First-principles data

DFT-r2SCAN gives a Zn atom (with a share of the trapped electrons; neighbours O at 2.00, 2.01 and 2.28 Å; nearest metal Zn at 2.59 Å; 1.69 Å from the defect) at an O vacancy (charge 0; the missing O was bonded to 1 In and 3 Zn; nearest metals Zn at 1.7 Å, Zn at 1.9 Å, In at 2.2 Å, Zn at 2.4 Å and Zn at 3.1 Å) in amorphous In-Zn oxide (In:Zn = 1:3) (remark: such values missed their lab check; a learned potential made the glass; it may ionize in a larger cell) an electric quadrupole interaction constant C_Q(⁶⁷Zn) of 20.3 MHz and an asymmetry parameter of the nuclear quadrupole interaction of 0.43.
DFT-r2SCAN predicts that a phosphorus atom occupying an oxygen lattice site in monoclinic hafnium dioxide (O site in a shell of 4 Hf, mean radius 2.20 Å, charge states +4 and +3 with net moments of 1 μB and 0 μB respectively) (remark: it has rearranged away from the named sites; one charge is never the lowest (negative U); this method missed its lab check) has an ε(4+/3+) − Ev of 1.03 eV and an Ec − ε(4+/3+) of 3.55 eV.
r²SCAN + dilute-defect thermodynamics with r²SCAN vibrations predicts that aluminum on the ruthenium site in ruthenium monoaluminide [Pm-3m, cubic] (remark: not checked against measurements; uses lower magnetic states in which it wasn't relaxed) has a lg cd at thermal equilibrium, 400 °C, stoichiometric material, cd per lattice site of -6.7, a log10 of the equilibrium defect concentration per lattice site at 400 °C with 0.2 at.% excess Al of -2.7 and a log10 of the equilibrium defect concentration per lattice site at 400 °C with 0.2 at.% excess Ru of -10.6.
DD-RSH-CAM gives a nitrogen atom occupying an oxygen lattice site in alpha-niobium(IV) oxide [I4_1/a, tetragonal] (Wyckoff position 16f, coordinated by 3 Nb at 2.08 Å on average) (remark: this charge state isn't settled) a nearest-neighbour distance dNN of N (neighbour: Nb), charge +1 of 1.85 angstrom, a distance of the N atom from the lattice site, charge +1 of 0.04 angstrom, a nearest-neighbour distance dNN of N (neighbour: Nb), charge 0 of 1.90 angstrom, a distance of the N atom from the lattice site, charge 0 of 0.19 angstrom, a nearest-neighbour distance dNN of N (neighbour: Nb), charge -1 of 1.86 angstrom and a distance of the N atom from the lattice site, charge -1 of 0.05 angstrom.
rev-vdW-DF2 gives Au adatom on free-standing monolayer 2H-WSe2 (remark: its spin or shape changed in this method; not checked against measurements) a zero-charge defect formation energy, bulk fcc gold reservoir of 2.50 eV.
scalar-relativistic r²SCAN predicts that the isolated neutral Be–Ru diatomic system (lowest state found, positive when the dipole vector (− to +) points toward Ru) has a dipole moment function μ(R) at R = 1.5 Å of 1.45 D, a dipole moment function μ(R) at R = 1.6 Å of 1.54 D and a dipole moment function μ(R) at R = 1.8 Å of 1.74 D.
r²SCAN+rVV10 gives a C atom (in C4F2; bonded to 2 C, and to Ta of the surface) of reacted hexafluorobutadiene (split into C4F2 (on N and Ta) and 4 × F (on Ta)) on bare, distorted (100) surface of cubic TaN (at a coverage of 0.65/nm²) (remark: the thin slab distorts; the surface is metastable, as it has a lower form; other products may be lower) a minimum C–C bond length of 1.37 angstrom, an upper end of the C–C bond-length range of 1.39 angstrom, a C–Ta bond length to the surface of 2.13 angstrom and a height above the topmost non-hydrogen atom of the adsorbate-free surface of 1.4 angstrom.
DFT-r2SCAN predicts that a Zn atom (neighbours O at 1.93, 1.99, 2.09 and 2.11 Å; nearest metal In at 3.00 Å) in amorphous indium gallium zinc oxide with an atomic ratio of In:Ga:Zn = 3:1:2 (quenched, defect-free, sample ID 7) (remark: not checked against measurements; a learned potential made the glass) has an initial-state contribution to the Zn 1s binding energy shift from the average over Zn atoms in the defect-free film of -0.13 eV.
r²SCAN-D4//ωB97X-D3(BJ) gives the gas-phase protolysis SiH3N(CH3)2 + CH3OH → SiH2(N(CH3)2)(OCH3) + H2 a molar reaction enthalpy ΔrH at T = 298 K of -108.2 kJ mol⁻¹.
optB88-vdW//rev-vdW-DF2 gives the CCHCHC(C)C adsorbate on Ru(0001) (remark: the same calculation in rev-vdW-DF2 missed its lab check) an E_form using CH4 gas and H2 gas as references of 6.66 eV.
transition-state theory on HSE06-D3(BJ)//r²SCAN+rVV10 predicts that the reaction Ru(EtCp)* + H2 → RuH* + EtCpH on methylated amorphous SiO2 (a model of SiOCH), with 2.8 Si-CH3 and 1.4 OH per nm², carrying the product of O-H* + Ru(EtCp)(dmpd) → O-Ru(EtCp)* + Hdmpd (1.45 nm² cell, gas at 10 Pa) (remark: not checked against measurements; a structure isn't fully relaxed; from a constrained structure, not a true saddle; one patch of a glass that a learned potential made; the precursor's own reaction is doubtful; the slab may have a lower form; with estimated vibrations) has a log10 of the net rate per site in s⁻¹ at 150 °C, ignoring competing reactions of -36.6, a log10 of the net rate per site in s⁻¹ at 250 °C, ignoring competing reactions of -28.1, a log10 of the net rate per site in s⁻¹ at 350 °C, ignoring competing reactions of -22.4 and a log10 of the net rate per site in s⁻¹ at 450 °C, ignoring competing reactions of -18.3.
r²SCAN+rVV10 gives OH substituting for Te in freestanding monolayer 2H-MoTe2 (remark: such values missed their lab check) an ε(-/2-) − Ev of 1.78 eV, an Ec − ε(-/2-) of -0.61 eV and a (-1/-2) charge transition level relative to the vacuum level of -3.29 eV.
ωB97M-V//ωB97X-D3(BJ) predicts that the reaction RuF(OH)(g) + e⁻ → Ru(OH)⁻(g) + F(g) (remark: not checked against measurements; a ground state's spin is unsure) has a thermochemical threshold at 0 K of 4.20 eV.
rev-vdW-DF2 predicts that atomic Cl adsorbed on TiN(111), with a full layer of F in the places of the next N (surface coverage 1.08 /nm²) (remark: an idealized termination; a bond of the surface opens) has a closest bonding distance of adsorbate Cl to surface Ti of 2.47 angstrom.
rev-vdW-DF2 predicts that the transition state for diffusion of H into the stepped Mo(321) surface (6 H adatoms per cell (10.8 per nm²), the least tightly bound one between its lowest-energy adsorbed and absorbed (up to 2.15 Å deep) states, the rest staying on the surface) has a H height above the topmost atoms of the clean surface of -0.77 angstrom, a minimum H–Mo interatomic distance of 1.77 angstrom, a d(H–H) to the nearest other atom of the adlayer of 2.23 angstrom and a q_Bader(H) of -0.48 e.
DFT-r2SCAN predicts that Sc-substituted polar orthorhombic HfO2 with Sc on 6.25% of cation sites, having compensating vacancies on 1.56% and uncompensated vacancies on 3.12% of its O sites (fully relaxed at zero stress, one Hf30Sc2O61 special quasirandom structure, uniform switching path that exchanges the polar and spacer layers) (remark: the same calculation in r2SCAN+rVV10 missed its lab check; real films switch at far lower fields) has a theoretical intrinsic coercivity from the steepest slope of the polarization-reversal path, forward of 15.4 MV/cm and an intrinsic coercive field from max. dE/dP along the path, backward switching of 10.2 MV/cm.
scalar-relativistic ωB97M-V gives the isolated neutral In–Sb diatomic system (lowest electronic state found, head-on collision, vs. center-of-mass energy) (remark: not checked against measurements) an apsis of the collision at 1 eV of 2.136 angstrom, an apsis of the collision at 3 eV of 1.997 angstrom, an apsis of the collision at 10 eV of 1.765 angstrom, an apsis of the collision at 30 eV of 1.515 angstrom, an apsis of the collision at 100 eV of 1.236 angstrom and an apsis of the collision at 300 eV of 0.992 angstrom.
scalar-relativistic r²SCAN predicts that an isolated pair of neutral Ar and Pb atoms (lowest electronic state found, spin-unrestricted) has a net unpaired electron count at an internuclear distance of 1.3 Å of 2, a net unpaired electron count at an internuclear distance of 1.4 Å of 2, a net unpaired electron count at an internuclear distance of 1.5 Å of 2, a net unpaired electron count at an internuclear distance of 1.6 Å of 2, a net unpaired electron count at an internuclear distance of 1.8 Å of 2 and a net unpaired electron count at an internuclear distance of 2 Å of 2.
harmonic transition-state theory on rev-vdW-DF2 predicts that SiH3I(ads) → SiH2I(ads) + H(ads) on the Cu(111) surface (remark: this method missed its lab check on barriers) has a log10(kf/s⁻¹) at 200 °C of 13.0, a log10(kf/s⁻¹) at 300 °C of 13.1, a log10(kf/s⁻¹) at 400 °C of 13.1, a log10 of the reverse reaction rate per site in s⁻¹ at unit coverages and 300 °C of 6.5 and a log10 of the reaction probability per incident gas molecule at 300 °C of 0.0.
DFT-r2SCAN gives vacancy-mediated platinum diffusion in moly disilicide [I4/mmm, tetragonal] (substitutional on the Mo site, paired with V_Mo) a μ(Pt) at the transition state of 0.0 μB, a relaxation volume at the saddle point of 10.0 Å3, a shortest Pt-Si interatomic distance at the saddle point of 2.49 angstrom and a shortest Pt-Mo interatomic distance at the saddle point of 2.99 angstrom.
HSE06 on r²SCAN geometries gives an O atom (bonded to 2 In and 2 Zn at 1.92 to 2.41 Å) in amorphous ternary oxide containing indium and zinc in a mole ratio of 1 to 2 (quenched, defect-free, sample ID 2) (remark: such values missed their lab check; a learned potential made the glass) a ¹⁷O C_Q of 3.54 MHz.
r²SCAN+rVV10 predicts that tetragonal (P42/nmc) ZrO2 with Si on 6.25% of the cation sites, with the dopants filling adjacent cation planes in turn, normal to the polar phase's b axis (stress-free, Zr30Si2O64 cell) has a cell volume per cation of 33.12 Å3.
r²SCAN+rVV10 gives a surface Si atom (bonded to 3 Si, and to Cl of the adsorbate; 0.4 Å below the adsorbate-free surface's top heavy atom; one of 2 alike) beside reacted TaCl5 (split into Cl4Ta (on Si) and Cl (on Si)) on unpassivated silicon (100) in the p(2×2) tilted-dimer structure (at a coverage of 0.85/nm²) (remark: other products may be lower) a minimum Si–Si bond length of 2.35 angstrom, an upper end of the Si–Si bond-length range of 2.44 angstrom and an interatomic distance of the Si-Cl bond (substrate to adsorbate) of 2.08 angstrom.
LC-ωPBE-D3(BJ)/SMD//B3LYP-D4 gives the aqueous scission of the silicon–nitrogen bond in Si(CH3)(NH2)2-NHSiH3 (a molecular model for SiCN) by HF in the presence of H3O⁺ (microsolvated by 3 additional H2O, c(preassociated etchant) = 1 mol/L, associative path) (remark: this method missed its lab check) a relative Gibbs energy of the pre-reactive complex (25 °C, separated reactants as zero) of -41.4 kJ mol⁻¹, an activation free energy from the separated reactants to the first transition state (Si–F bond formation) at 25 °C of -28.2 kJ mol⁻¹, a relative Gibbs energy of intermediate 1 (adduct, 25 °C, separated reactants = 0) of -102.6 kJ mol⁻¹, a Gibbs free energy of the second intermediate (adduct) relative to the separated reactants at 25 °C of -53.5 kJ mol⁻¹, a Gibbs free energy change for forming the third intermediate (adduct) from the isolated reactants at 25 °C of -85.4 kJ mol⁻¹ and a ΔGPC relative to isolated reactants (T = 25 °C) of -139.7 kJ mol⁻¹.